Calculated properties

| Crystal | System | Theory | Remark | Result |
|---|---|---|---|---|
| Na–Cd pair (neutral atoms, isolated) | lowest-energy state found, classical scattering from the repulsive branch, as a function of c.m. collision energy | scalar-relativistic Hartree-Fock | not checked against measurements | momentum-transfer cross section at 100 eV 3.62 Å²; momentum-transfer cross section at 300 eV 2.12 Å²; momentum-transfer cross section at 1000 eV 1.04 Å²; momentum-transfer cross section at 3000 eV 0.490 Å² |
| Al–Se pair (neutral atoms, isolated) | lowest-energy state found, classical scattering from the repulsive branch, as a function of c.m. collision energy | scalar-relativistic ωB97M-V | not checked against measurements | momentum-transfer cross section at 100 eV 3.32 Å²; momentum-transfer cross section at 300 eV 1.89 Å² |
| Te–Hg pair (neutral atoms, isolated) | lowest-energy state found, classical scattering from the repulsive branch, as a function of c.m. collision energy | scalar-relativistic LDA | not checked against measurements | momentum-transfer cross section at 100 eV 5.79 Å²; momentum-transfer cross section at 300 eV 3.88 Å²; momentum-transfer cross section at 1000 eV 2.28 Å²; momentum-transfer cross section at 3000 eV 1.28 Å² |
| Be–Ca pair (neutral atoms, isolated) | lowest-energy state found, classical scattering from the repulsive branch, as a function of c.m. collision energy | scalar-relativistic Hartree-Fock | not checked against measurements | momentum-transfer cross section at 100 eV 2.00 Å²; momentum-transfer cross section at 300 eV 0.938 Å²; momentum-transfer cross section at 1000 eV 0.357 Å²; momentum-transfer cross section at 3000 eV 0.128 Å² |
| Rb–Cs pair (neutral atoms, isolated) | lowest-energy state found, classical scattering from the repulsive branch, as a function of c.m. collision energy | scalar-relativistic Hartree-Fock | not checked against measurements | momentum-transfer cross section at 100 eV 6.43 Å²; momentum-transfer cross section at 300 eV 3.71 Å²; momentum-transfer cross section at 1000 eV 1.91 Å²; momentum-transfer cross section at 3000 eV 1.00 Å² |
| Zr–Pb pair (neutral atoms, isolated) | lowest-energy state found, classical scattering from the repulsive branch, as a function of c.m. collision energy | scalar-relativistic PBE0 | not checked against measurements | momentum-transfer cross section at 100 eV 5.75 Å²; momentum-transfer cross section at 300 eV 3.64 Å²; momentum-transfer cross section at 1000 eV 2.07 Å²; momentum-transfer cross section at 3000 eV 1.15 Å² |
| an isolated pair of neutral P and Bi atoms | lowest electronic state found, classical scattering by the repulsive part of the potential, by centre-of-mass energy | scalar-relativistic LDA | not checked against measurements | momentum-transfer cross section at 100 eV 4.44 Å²; momentum-transfer cross section at 300 eV 2.72 Å²; momentum-transfer cross section at 1000 eV 1.46 Å²; momentum-transfer cross section at 3000 eV 0.733 Å² |
| Cr–Rb pair (neutral atoms, isolated) | lowest-energy state found, classical scattering from the repulsive branch, as a function of c.m. collision energy | scalar-relativistic CCSD(T) | not checked against measurements; less sure, as one determinant describes the pair poorly | momentum-transfer cross section at 100 eV 4.05 Å²; momentum-transfer cross section at 300 eV 2.46 Å²; momentum-transfer cross section at 1000 eV 1.30 Å²; momentum-transfer cross section at 3000 eV 0.639 Å² |
| Ru–In pair (neutral atoms, isolated) | lowest-energy state found, classical scattering from the repulsive branch, as a function of c.m. collision energy | scalar-relativistic ωB97M-V | not checked against measurements | momentum-transfer cross section at 100 eV 5.21 Å²; momentum-transfer cross section at 300 eV 3.32 Å²; momentum-transfer cross section at 1000 eV 1.87 Å²; momentum-transfer cross section at 3000 eV 1.03 Å² |
| an isolated pair of neutral P and Pt atoms | lowest electronic state found, classical scattering by the repulsive part of the potential, by centre-of-mass energy | scalar-relativistic ωB97M-V | not checked against measurements | momentum-transfer cross section at 100 eV 3.94 Å²; momentum-transfer cross section at 300 eV 2.53 Å²; momentum-transfer cross section at 1000 eV 1.35 Å²; momentum-transfer cross section at 3000 eV 0.689 Å² |
| S–Zn pair (neutral atoms, isolated) | lowest-energy state found, classical scattering from the repulsive branch, as a function of c.m. collision energy | scalar-relativistic ωB97M-V | not checked against measurements | momentum-transfer cross section at 100 eV 3.05 Å²; momentum-transfer cross section at 300 eV 1.82 Å²; momentum-transfer cross section at 1000 eV 0.959 Å²; momentum-transfer cross section at 3000 eV 0.453 Å² |
| an isolated pair of neutral Sc and Tc atoms | lowest electronic state found, classical scattering by the repulsive part of the potential, by centre-of-mass energy | scalar-relativistic MP2 | not checked against measurements; less sure, as one determinant describes the pair poorly; far from CCSD(T), as second order isn't enough | momentum-transfer cross section at 100 eV 3.64 Å²; momentum-transfer cross section at 300 eV 2.36 Å²; momentum-transfer cross section at 1000 eV 1.32 Å² |
| Co–Zr pair (neutral atoms, isolated) | lowest-energy state found, classical scattering from the repulsive branch, as a function of c.m. collision energy | scalar-relativistic ωB97M-V | not checked against measurements | momentum-transfer cross section at 100 eV 3.55 Å²; momentum-transfer cross section at 300 eV 2.32 Å²; momentum-transfer cross section at 1000 eV 1.35 Å²; momentum-transfer cross section at 3000 eV 0.710 Å² |
| neutral Cl atom interacting with a second neutral Cl atom in vacuum | lowest-energy state found, classical scattering from the repulsive branch, as a function of c.m. collision energy | scalar-relativistic CCSD(T) | not checked against measurements | momentum-transfer cross section at 100 eV 3.30 Å²; momentum-transfer cross section at 300 eV 1.92 Å²; momentum-transfer cross section at 1000 eV 0.829 Å² |
| Pd–Au pair (neutral atoms, isolated) | lowest-energy state found, classical scattering from the repulsive branch, as a function of c.m. collision energy | scalar-relativistic LDA | not checked against measurements | momentum-transfer cross section at 100 eV 5.39 Å²; momentum-transfer cross section at 300 eV 3.55 Å²; momentum-transfer cross section at 1000 eV 2.07 Å²; momentum-transfer cross section at 3000 eV 1.18 Å² |
| Ar–Se pair (neutral atoms, isolated) | lowest-energy state found, classical scattering from the repulsive branch, as a function of c.m. collision energy | scalar-relativistic MP2 | not checked against measurements | momentum-transfer cross section at 100 eV 3.92 Å²; momentum-transfer cross section at 300 eV 2.30 Å²; momentum-transfer cross section at 1000 eV 1.11 Å² |
| Be–Ru pair (neutral atoms, isolated) | lowest-energy state found, classical scattering from the repulsive branch, as a function of c.m. collision energy | scalar-relativistic LDA | not checked against measurements | momentum-transfer cross section at 100 eV 2.09 Å²; momentum-transfer cross section at 300 eV 1.17 Å²; momentum-transfer cross section at 1000 eV 0.532 Å²; momentum-transfer cross section at 3000 eV 0.222 Å² |
| Tc–Sb pair (neutral atoms, isolated) | lowest-energy state found, classical scattering from the repulsive branch, as a function of c.m. collision energy | scalar-relativistic r2SCAN | not checked against measurements | momentum-transfer cross section at 100 eV 5.40 Å²; momentum-transfer cross section at 300 eV 3.43 Å²; momentum-transfer cross section at 1000 eV 1.90 Å²; momentum-transfer cross section at 3000 eV 1.04 Å² |
| Mg–Nb pair (neutral atoms, isolated) | lowest-energy state found, classical scattering from the repulsive branch, as a function of c.m. collision energy | scalar-relativistic MP2 | not checked against measurements; less sure, as one determinant describes the pair poorly | momentum-transfer cross section at 300 eV 2.06 Å²; momentum-transfer cross section at 1000 eV 0.997 Å²; momentum-transfer cross section at 3000 eV 0.468 Å² |
| an isolated pair of neutral Co and Br atoms | lowest electronic state found, classical scattering by the repulsive part of the potential, by centre-of-mass energy | scalar-relativistic ωB97M-V | not checked against measurements | momentum-transfer cross section at 100 eV 3.69 Å²; momentum-transfer cross section at 300 eV 2.34 Å²; momentum-transfer cross section at 1000 eV 1.28 Å²; momentum-transfer cross section at 3000 eV 0.648 Å² |
| Sc–Re pair (neutral atoms, isolated) | lowest-energy state found, classical scattering from the repulsive branch, as a function of c.m. collision energy | scalar-relativistic LDA | not checked against measurements | momentum-transfer cross section at 100 eV 3.91 Å²; momentum-transfer cross section at 300 eV 2.58 Å²; momentum-transfer cross section at 1000 eV 1.48 Å²; momentum-transfer cross section at 3000 eV 0.787 Å² |
| H–Cr pair (neutral atoms, isolated) | lowest-energy state found, classical scattering from the repulsive branch, as a function of c.m. collision energy | scalar-relativistic MP2 | not checked against measurements | momentum-transfer cross section at 100 eV 0.780 Å²; momentum-transfer cross section at 300 eV 0.355 Å² |
| an isolated pair of neutral Ga and Bi atoms | lowest electronic state found, classical scattering by the repulsive part of the potential, by centre-of-mass energy | scalar-relativistic PBE0 | not checked against measurements | momentum-transfer cross section at 100 eV 4.85 Å²; momentum-transfer cross section at 300 eV 3.17 Å²; momentum-transfer cross section at 1000 eV 1.82 Å²; momentum-transfer cross section at 3000 eV 1.00 Å² |
| an isolated pair of neutral Ni and Nb atoms | lowest electronic state found, classical scattering by the repulsive part of the potential, by centre-of-mass energy | scalar-relativistic MP2 | not checked against measurements; less sure, as one determinant describes the pair poorly; far from CCSD(T), as second order isn't enough | momentum-transfer cross section at 100 eV 3.65 Å²; momentum-transfer cross section at 300 eV 2.37 Å²; momentum-transfer cross section at 1000 eV 1.37 Å²; momentum-transfer cross section at 3000 eV 0.731 Å² |